Computed values

When an O atom (neighbours Zn at 2.05 Å (which has 4 O), In at 2.08 Å (5 O), In at 2.17 Å (6 O), In at 2.18 Å (6 O)) in amorphous indium gallium zinc oxide with an atomic ratio of In:Ga:Zn = 5:1:6 (defect-free, quenched sample 1, 1 eV broadening, energy scale calibrated to ZnO's measured peak) is calculated with r²SCAN with half a core hole (remark: such values missed their lab check; a learned potential made the glass), the O K-edge onset energy (σ = 0.25 Mb) is 531.42 eV, the centre of gravity of the oxygen K-edge X-ray absorption spectrum over 528–548 eV is 538.52 eV, the E_peak (O K-edge XAS, peak 1 of 2) is 534.2 eV and the position of the 2nd of 2 oxygen K-edge absorption peaks is 537.5 eV.
We ran transition-state theory with Eckart tunneling on PBE0-D3(BJ)//ωB97X-D3(BJ) on the gas-phase ligand exchange SiH2I2 + SiH2Cl2 → SiH2ClI + SiH2ClI (remark: not checked against measurements) and found that its base-10 logarithm of the limiting high-pressure rate constant k∞ in cm³ molecule⁻¹ s⁻¹ at 100 °C is -33.7, its base-10 logarithm of the limiting high-pressure rate constant k∞ in cm³ molecule⁻¹ s⁻¹ at 200 °C is -29.7, its base-10 logarithm of the limiting high-pressure rate constant k∞ in cm³ molecule⁻¹ s⁻¹ at 300 °C is -27.1 and its base-10 logarithm of the limiting high-pressure rate constant k∞ in cm³ molecule⁻¹ s⁻¹ at 400 °C is -25.2.
When the reaction CH3CHCH* → CH3CCH* + H* on Al/Rh-terminated RhAl(110) is calculated with rev-vdW-DF2, the length of the breaking C-H bond in the transition state is 1.55 Å, the modulus of the imaginary harmonic frequency of the transition structure on a rigid slab is 782 cm⁻¹, the net QTAIM charge on the adsorbate in the transition state is -0.63 e and the ZPE correction to Ea,fwd is -0.14 eV.
When the reaction Hf* + F* + SiBr4(g) → HfBr* + SiFBr3(g) at a top Hf atom (originally bonded to 6 F) on HfF4(100) (1.52 nm² cell) is calculated with RPBE//r²SCAN+rVV10 (remark: not checked against measurements), the energy of reaction for ligand uptake is -0.06 eV.
We ran ωB97M-V//ωB97X-D3(BJ) on the gas-phase ligand exchange Pt(MeCp)(CH3)3 + AlI3 → Pt(MeCp)(CH3)2I + Al(CH3)I2 (remark: not checked against measurements) and found that its H(products) − H(reactants) at 298 K is 10.9 kJ mol⁻¹, its reaction Gibbs energy ΔrG at 100 °C and 1 bar is 6.4 kJ mol⁻¹, its reaction Gibbs energy ΔrG at 200 °C and 1 bar is 4.6 kJ mol⁻¹, its reaction Gibbs energy ΔrG at 300 °C and 1 bar is 2.7 kJ mol⁻¹ and its reaction Gibbs energy ΔrG at 400 °C and 1 bar is 0.7 kJ mol⁻¹.
When gaseous TaCl(OEt)⁺ (triplet, cation of: chloro(ethoxo)tantalum) is calculated with r²SCAN-D4//ωB97X-D3(BJ) (remark: the singlet is spin-contaminated, so the true gap is probably about twice this; a ground state's spin is unsure), the Eel(S = 0) − Eel(S = 1) is 0.12 eV.
We ran r²SCAN+rVV10 on polar Pca2₁ Hf₀.₅Zr₀.₅O₂ containing Co on 9.38% of cation sites together with compensating O-site vacancies on 4.69% of O sites (stress-free, one quasi-random Zr15Hf14Co3O61 cell, single domain, axis 1 the long one and 3 along the polarization as counted from fluorite) and found that its clamped-ion contribution to the piezoelectric constant e33 is 0.52 C m⁻², its internal-relaxation part of the piezoelectric stress coefficient e33 is -1.49 C m⁻² and its elastic constant C33 without internal-strain relaxation is 427 GPa.
We ran rev-vdW-DF2//r²SCAN+rVV10 on the etch step (*N)SiF3 + HF(g) + HF(g) → *NH + HF(g) + SiF4(g) (HF breaking the last Si-N back bond, with a second HF as the proton's relay; once the site has reacted with 2 HF) on amorphous Si3N4 with 4.3 F and 4.3 NH per nm² (at the Si that starts bonded to F at 1.57, F at 1.57, F at 1.58 and N at 1.68 Å, whose 1.68 Å bond breaks, 1.16 nm² cell) (remark: r2SCAN+rVV10 missed its lab check on barriers; a higher saddle may lie on the way; a lower adsorbed state, with the proton already passed, may exist; its edge-sharing tetrahedra may be unusually reactive; one patch of a glass that a learned potential made; one site of one small amorphous model; the reference surface relaxed to a lower form; the surface is metastable, as it has a lower form) and found that its forward barrier from the adsorbed state is 0.98 eV.
When the (112̄0)-plane 180° domain wall of wz-CdS (the armchair inversion boundary) is calculated with r²SCAN+rVV10 (remark: not checked against measurements), the domain-wall energy is 138.6 mJ/m², the activation energy per unit area for moving the entire domain wall one step is 95.7 mJ/m², the threshold field for barrier-free displacement of the whole domain wall at 0 K is 17 MV/cm and the polarization change from one side of the DW to the other is 105.7 μC/cm2.
When the gas-phase ion-pair formation e⁻ + AsH(NHMe)2 → AsH(NHMe)⁻ + NHMe⁺ (rearranged) + e⁻ is calculated with PBE0-D3(BJ)//ωB97X-D3(BJ) (remark: not checked against measurements), the thermochemical onset at 0 K is 7.80 eV.
We ran a collision-limit estimate on r²SCAN-D4//PBE0-D3(BJ) on the gas-phase reaction Ir(Me-amd)(C2H4)2 → Ir(C2H4)2 + Me-amd (Me-amd: N,N'-dimethylacetamidinato) (remark: not checked against measurements) and found that its log10 of the upper-bound first-order rate constant (s⁻¹) in the high-pressure limit at 200 °C is -15.3, its log10 of the upper-bound first-order rate constant (s⁻¹) in the high-pressure limit at 300 °C is -9.1 and its log10 of the upper-bound first-order rate constant (s⁻¹) in the high-pressure limit at 400 °C is -4.8.
When the aqueous-phase attack of the OH⁻ ion that cleaves the Si–N bond of SiF₃-NHSiH₃ (a cluster representing silicon nitride) (3 further explicit waters, etchant at 1 mol/L, an alternative to the lowest path found, associative path) is calculated with r²SCAN-D4/SMD//B3LYP-D4 (remark: this method missed its lab check; ωB97M-V's Si-N barriers are far below those from measured etch rates), the Gibbs free energy barrier at 25 °C (largest rise from the reactants or any preceding minimum) is 53.1 kJ mol⁻¹.
We ran r²SCAN+rVV10 on Sb_As in As₂Se₃ in C2/m, monoclinic (on the 4i site with 3 Se neighbours at a mean 2.47 Å) and found that its r_min(Sb–Se), charge state q = 0 is 2.59 Å and its Δr(Sb) from the lattice site, q = 0 is 0.18 Å.
We ran HSE06-D3(BJ)//r²SCAN+rVV10 with a CCSD(T) cluster correction on the etch step (*Si)GeCl3 + Cl(g) → *Si• + GeCl4(g) (Cl• breaking the last Ge-Si back bond, from the Ge side; once the site has reacted with 2 Cl2; Ge in place of the reacting Si atom) on Si(100)-(2×1), with one Cl on each dimer atom (1.18 nm² cell) (remark: not checked against measurements; includes the strain of a crowded layer; without the halogen atom's spin-orbit coupling) and found that its reactant adsorption energy before reaction (negative means binding) is -0.13 eV.
When SiH(CH₃)₂(ads) on Pt(111) is calculated with r²SCAN+rVV10//rev-vdW-DF2 (remark: the same calculation in rev-vdW-DF2 missed its lab check; some starts fell apart, so it may be short-lived), the E_form (ref. CH₄(g), SiH₄(g), H₂(g)) is -1.22 eV.
We ran r²SCAN+rVV10 on polar orthorhombic (Pca21) ZrO2 with Mg on 3.12% of the cation sites and compensating vacancies on 1.56% of the O sites ((001) film at -1% biaxial strain, one quasi-random Zr31MgO63 cell, uniform polarization reversal with the polar and spacer layers swapping roles) (remark: not checked against measurements) and found that its energy barrier for polarization reversal is 44.4 meV per formula unit, its ΔE between final and initial polarization states, E_final − E_initial, with dopants kept on their original sites is 22.1 meV per formula unit and its switched charge density along c divided by two (Ps) is 53.0 μC/cm2.
When the gas-phase reaction SiH3(tBu) → SiH2 + isobutane is calculated with transition-state theory on ωB97M(2)//PBE0-D3(BJ) (remark: not checked against measurements), the base-10 logarithm of the high-pressure limiting rate constant (in s⁻¹) at 200 °C is -18.5, the base-10 logarithm of the high-pressure limiting rate constant (in s⁻¹) at 300 °C is -12.9 and the base-10 logarithm of the high-pressure limiting rate constant (in s⁻¹) at 400 °C is -8.9.
We ran transition-state theory on HSE06-D3(BJ)//r²SCAN+rVV10 on MoCl5 adsorbed on a full inhibitor layer of bis(dimethylamino)dimethylsilane (bound by SiMe2(NMe2)2 + H* → SiC4H12N* + C2H7N; 2.3 per nm²), less one molecule per cell, on hydroxylated ZrO₂(1̄11) in the monoclinic phase, with 4.5 bridging OH/nm² (1.33 nm² cell, gas at 10 Pa) (remark: not checked against measurements; with estimated vibrations) and found that its common logarithm of the fraction of sites occupied by the intact molecule at equilibrium at 400 °C, disregarding reactions is 0.0.
When the fluorine adatom on unpassivated Ge(100) with dimers buckled in a p(2×2) pattern (coverage 0.78 per nm²) is calculated with rev-vdW-DF2//r²SCAN+rVV10 (remark: the same calculation in r2SCAN+rVV10 missed its lab check), the electronic adsorption energy ΔE_ads, exothermic negative is -4.48 eV and the adsorption energy using one-half the total energy of free F₂ as the zero is -3.30 eV.
We ran HSE on an O vacancy in amorphous In2O3 (mean over 13 sites with 4 In around the O site) (remark: a learned potential made the glass; probably too shallow; leaves out levels buried in the valence band; some of its traps are shallow in r2SCAN, and may ionise in a larger cell) and found that its filled KS defect level referenced to the conduction-band minimum, charge 0 is -0.59 eV.
We ran PBEsol on r²SCAN+rVV10 geometries on a free-standing (110) slab of cubic (Fm-3m) HfO₂ with 8 cation layers (bare) (remark: not checked against measurements; the film left that phase as it relaxed, and what it became depends on the search) and found that its slab energy in excess of the bulk crystal divided by the total area of both surfaces is 1.254 J m-2, its relative energy ΔE referenced to monoclinic P21/c bulk is 554.7 meV per cation and its magnitude of the vacuum-level offset between the two faces is 0.00 eV.
When the gas-phase oxidative addition CoCp(CO) + NH3 → CoH(NH2)Cp(CO) is calculated with ωB97X-D3(BJ), the Hirshfeld charge of Co in the first reactant is 0.15 e, the second reactant's reacting N–H bond length is 1.01 Å, the Mayer bond index for the N-H bond that reacts in the second reactant is 1.00 and the q(N) (Hirshfeld, second reactant) is -0.33 e.
When the gas-phase ion-pair formation e⁻ + GeMeBr2 → GeBr2⁻ + CH3⁺ + e⁻ is calculated with r²SCAN-D4//ωB97X-D3(BJ) (remark: not checked against measurements), the thermochemical onset at 0 K is 9.74 eV.
We ran HSE06 ΔSCF on an O atom (bonded to 1 Al at 1.88 Å and 2 Hf at 2.05 to 2.16 Å; 2.8 Å from the defect's centre; 1.7 Å into the amorphous HfO2 from the interface) at an O vacancy (charge +2; 3.1 Å into the amorphous HfO2 from the interface) in a stack of amorphous Al₂O₃ capped with amorphous HfO₂ (remark: atoms' shifts narrowly missed their lab check; one small model of the interface) and found that its O 1s core-electron binding energy shift (ΔCEBE), zeroed at the interior average of the amorphous HfO₂ film without the defect is 1.35 eV.